orthorhombic Li₂CuO₂ (space group Immm, No. 71), (101) surface, outermost layer Cu, subsurface Li, from the bulk band edges / DFT-r2SCAN / ionization potential 4.7 eV
triclinic IrP₃O₉ (space group P1̄, No. 2), nitrogen at the oxygen position (NO), Wyck. 2i, x/a = 0.48, y/b = 0.17, z/c = 0.23 / r2SCAN with HSE06 band edges (remark: further charges may be stable) / (-1/0) CTL above the VBM 1.61 eV / (-1/0) CTL below the CBM 2.63 eV
trigonal TlPt₂Se₃ (space group P3̄m1, No. 164), fluorine at the selenium position (FSe), at the allowed chemical potentials that minimize its formation energy / r2SCAN with HSE06 band edges / defect formation energy at mid-gap 1.56 eV
beta-LiGaO₂, (110) surface, outermost layer LiO, subsurface Li, from the bulk band edges / DFT-r2SCAN / ionization potential 7.2 eV
orthorhombic Zr₃O₃N₂ (space group Cmcm, No. 63), interstitial nitrogen (Nᵢ) / r2SCAN with HSE06 band edges (remark: further charges may be stable) / number of singly occupied orbitals in the +3 charge state 0.00 / number of singly occupied orbitals in the +1 charge state 2 / number of singly occupied orbitals in the 0 charge state 1 / number of singly occupied orbitals in the -1 charge state 0.00 / number of singly occupied orbitals in the -3 charge state 0.00
hexagonal diamond Si (space group P63/mmc), P on Si's site / DFT-HSE06 / (0/+1) CTL above the VBM 0.94 eV / (0/+1) CTL below the CBM 0.03 eV [observed: Si (Fd-3m): defect level above the valence band = 1.056 eV (for P, donor), defect level below the conduction band = 0.044 eV (for P, shallow donor)]
orthorhombic Ba₄Sb₂SiSe₁₁ (space group Cmc2₁, No. 36), (010) surface, outermost layer Si, subsurface 2 Se and Se, from the bulk band edges / DFT-HSE06 / ionization potential 5.5 eV
L12 Cu₃Au, (110) surface, outermost layer a half-occupied layer of Cu, subsurface CuAu / DFT-r2SCAN / azimuthally averaged tensile surface stress 1.8 N/m
triclinic Er₄Pt₉Al₂₄ (space group P1̄, No. 2), (100) surface, outermost layer Al, subsurface ErPt₃Al₇ / DFT-r2SCAN / specific surface energy 1.7 J/m²
monoclinic NaCu₂(SeO₄)₂(OH)₂ (space group C2/m, No. 12), (203̄) surface, outermost layer OH (out of O₅H), subsurface 4 O (out of O₅H) and Se, from the bulk band edges / DFT-r2SCAN / electron affinity 6.4 eV
hexagonal SrNi₂Rh₃ (space group P6/mmm, No. 191), (101̄1) surface, outermost layer Ni, subsurface Rh / DFT-r2SCAN / work function Φ 4.2 eV
cubic SnTe₃O₈ (space group Ia3̄, No. 206), tin-on-tellurium antisite (SnTe), at the allowed chemical potentials that minimize its formation energy / r2SCAN with HSE06 band edges (remark: further charges may be stable) / defect formation energy at mid-gap 2.64 eV
Cr₂AlB₂ MAB phase, (010) surface, outermost layer Al, subsurface Cr / DFT-r2SCAN / work function Φ 3.6 eV
trigonal YbMg₂Bi₂ (space group P3̄m1, No. 164), (101̄1) surface, outermost layer Mg, subsurface Bi / r2SCAN+rVV10 / work function Φ 3.0 eV
HfZrO4 (space group Pc), Ga on Hf's site next to Si on Hf's site, an ordered alloy / DFT-HSE06 / association energy (Fermi energy at mid-gap, energy cost of separating the pair) 0.58 eV / association energy (neutral pair from neutral constituents, energy cost of separating the pair) 0.87 eV
rhombohedral Fe₃AlC (space group R3̄m, No. 166), (011̄2) surface, outermost layer a half-occupied layer of Fe, subsurface FeAlC / DFT-r2SCAN / specific surface energy 2.4 J/m²
MgGa2SnAs4 (space group I-42m), Mg vacancy / r2SCAN+rVV10 with HSE06 band edges / number of singly occupied orbitals in the +2 charge state 0.00 / number of singly occupied orbitals in the 0 charge state 0.00 / number of singly occupied orbitals in the -1 charge state 1 / number of singly occupied orbitals in the -2 charge state 0.00
Sr3Ga3TaSi2O14 (space group P321), (10-10) surface, ending in O over Sr, from the bulk band edges / DFT-r2SCAN / electron affinity 2.5 eV
tetragonal Ag₃SbO₄ (space group P4₁22, No. 91), (100) surface, outermost layer Ag, subsurface 2 O / DFT-r2SCAN / work function Φ 5.5 eV
orthorhombic Ti₃SnO₈ (space group Immm, No. 71), pair of Sn_Ti and Ti_Sn antisite defects, charge: 0 / DFT-r2SCAN / antisite pair formation energy (nearby sites) -0.28 eV
Rb2NaHoF6 (space group I4/m), interstitial F, in the growth that favours it most / r2SCAN with HSE06 band edges / energy of formation for net charge +1 with the electron chemical potential at the VBM 0.64 eV / energy of formation for net charge 0 with the electron chemical potential at the VBM 1.38 eV / energy of formation for net charge -1 with the electron chemical potential at the VBM 3.97 eV
trigonal Gd₂PbAt₂ (space group P3̄m1, No. 164) / r2SCAN+rVV10 / energy above the hull (EAH) 0.0 meV atom⁻¹ / calculated density 8.26 g/cm³ / heat of formation with spin-orbit effects included -1.009 eV atom⁻¹
CaAlO(BO3) (space group Ccc2), (010) surface, ending in O over Ca / DFT-r2SCAN / displacement of surface oxygen atoms away from the middle of the slab -0.11 Å
Al4CO4 (space group Cmc21), interstitial O / r2SCAN with HSE06 band edges (remark: further charges may be stable) / zero-phonon line (ZPL) for hole capture at q = -2 3.37 eV / lattice reorganization energy λ (h⁺ capture, initial q = -2) 1.40 eV / photoluminescence peak energy for radiative recombination of a valence-band hole with the defect in charge state -2 1.96 eV / free-to-bound emission linewidth at room temperature (hole capture in charge state -2) 0.71 eV
C9H5N3 (space group P21/c), H vacancy, site 4e at 0.16 0.6 0.57 / r2SCAN+rVV10 with HSE06 band edges / number of singly occupied orbitals in the +1 charge state 0.00 / number of singly occupied orbitals in the 0 charge state 1
double perovskite La₂ZnIrO₆, (113̄) surface, outermost layer O, subsurface 3 O / DFT-r2SCAN / azimuthally averaged tensile surface stress 1.9 N/m
perovskite BaHfS₃, (001) surface, outermost layer 2 S, subsurface S / DFT-r2SCAN / specific surface energy 0.7 J/m²
B1 YN, magnesium at the yttrium position (MgY) / DD-RSH-CAM / (-1/0) CTL above the VBM 0.00 eV / (-1/0) CTL below the CBM 1.09 eV
cubic Ti₃Bi (space group Pm3̄n, No. 223), (110) surface, outermost layer Bi, subsurface Ti and, on the other side, outermost layer Ti, subsurface Ti and Ti / DFT-r2SCAN / average surface energy of the two slab faces 1.44 J/m² / mean surface stress (f_xx + f_yy)/2 (tension positive) 2.3 N/m
Sr2GeO4 (space group Pna21), C on O's site, site 4a at 0.14 0.33 0.61 / DFT-HSE06 / (+3/+4) CTL above the VBM 2.45 eV / (+3/+4) CTL below the CBM 3.02 eV / (-2/-1) CTL above the VBM 3.98 eV / (-2/-1) CTL below the CBM 1.49 eV
Gd2S3-type Y₂O₃ (space group Pnma, No. 62), sulfur at the oxygen position (SO), 4c site at fractional coordinates (0.03, 0.25, 0.39), growth optimized for forming this defect / r2SCAN with HSE06 band edges (remark: further charges may be stable) / defect formation energy at mid-gap 2.88 eV
tetragonal RbCaFe₄As₄ (space group P4/mmm, No. 123), Asᵢ migration, path: the easiest / r2SCAN on a learned potential's paths / migration energy barrier 0.89 eV